LAK on r2SCAN geometries predicts that an H atom (neighbours Ga at 1.57 Å (which has 4 O); nearest O at 2.60 and 2.63 Å) at an O vacancy holding two H (charge +2; as one H on metal and a hydroxyl; the missing O was bonded to 3 Ga; nearest metals Ga at 1.8 Å, Ga at 2.3 Å, Ga at 2.7 Å, Ga at 3.0 Å and Ga at 3.0 Å) in amorphous In-Ga oxide (In:Ga = 1:2) (remark: such values missed their lab check, which had only other elements; a learned potential made the glass) has an electric quadrupole coupling constant C_Q of the ²H nucleus of 0.076 MHz and an asymmetry parameter η of the electric field gradient tensor of 0.09.
HSE06 on r2SCAN geometries gives an O atom (bonded to 3 In and 1 Zn; 2.92 Å from the defect) at an O vacancy (charge +2; the missing O was bonded to 4 In; nearest metals In at 2.3 Å, In at 2.4 Å, In at 2.5 Å, In at 2.8 Å and Zn at 3.4 Å) in amorphous In-Zn oxide (In:Zn = 2:1) (remark: such values missed their lab check; a learned potential made the glass; the sign means little, as η is near 1) a nuclear quadrupole coupling constant C_Q of ¹⁷O of 3.34 MHz.
HSE06 on r2SCAN+rVV10 geometries gives a (100) superlattice of anatase TiO2 and HfO2 (3 and 1 cation planes in turn, stress-free, space group P21/m) (remark: not checked against measurements) a calculated bandgap of 3.70 eV.
r2SCAN molecular dynamics gives one impact of a neutral 15 eV Ar atom on amorphous SiO₂ covered with Si-CH₃ at 4.1 per 100 Å² (impinging along the normal, 0.1 Å off the middle of the widest gap between top atoms, lateral distances 1.83 Å to O sitting 1.7 Å below the top and 1.53 Å to O sitting 2.5 Å below the top, 0 K slab, depths referenced to the host's top atom (positive below, negative above)) (remark: the total energy wasn't well conserved; one trajectory, not a mean; a learned potential made the glass) a projectile's kinetic energy 52.3 fs into the simulation of 6.42 eV, a projectile's kinetic energy 56.8 fs into the simulation of 4.62 eV, a projectile's kinetic energy 107.8 fs into the simulation of 4.70 eV, a projectile's kinetic energy 175.3 fs into the simulation of 2.30 eV, a projectile's kinetic energy 296.8 fs into the simulation of 1.29 eV and a projectile's kinetic energy 392.8 fs into the simulation of 1.34 eV.
DD-r2SCAN predicts that the (Ge_Si + O_C) complex in 4H-silicon carbide (most favourable atomic arrangement for each defect charge) (remark: not checked against measurements) has a minimum principal component of the elastic dipole tensor for q = 0 (positive = expansive) of -5.6 eV, an intermediate eigenvalue of the elastic dipole tensor in charge state 0 (positive for lattice expansion) of 7.0 eV and a maximum eigenvalue of the elastic dipole tensor P_ij for q = 0 (positive = expansive) of 20.9 eV.
r2SCAN+rVV10 gives a 3-atom Ta cluster on bare RuAl(110) (lowest form found, unreacted with the surface) (remark: this method missed its lab check; the program warned about an electronic state; the slab's magnetism may be an artefact) a cluster binding energy per atom vs. separated adatoms on the surface (positive = bound) of -0.08 eV, an energy to remove one atom from the cluster as an isolated adatom of 0.29 eV, an E_form per atom (vs. bulk metal) of 0.84 eV and an E_b/n relative to isolated gas-phase atoms (positive = bound) of 7.46 eV.
HSE06 on r2SCAN geometries gives an O atom (bonded to 1 In and 3 Zn; 2.93 Å from the defect) at an O vacancy (charge 0; the missing O was bonded to 1 In, 1 Ga and 1 Zn; nearest metals Zn at 2.1 Å, In at 2.3 Å, Ga at 2.5 Å, Ga at 2.6 Å and Zn at 3.2 Å) in a-In–Ga–Zn–O with cation ratio In:Ga:Zn = 3:2:1 (remark: such values missed their lab check; a learned potential made the glass) a nuclear quadrupole coupling constant C_Q of ¹⁷O of 2.73 MHz.
TASK on r2SCAN geometries predicts that wurtzite CdS (P63mc) with an Al-for-Cd substitution level of 1.39%, 2.8×10²⁰ per cm³ (periodic doping, neutral charge state, lattice vectors held at pristine r2SCAN+rVV10 values, SOC off) (remark: not checked against measurements) has an ε_F − ε_c of 0.568 eV.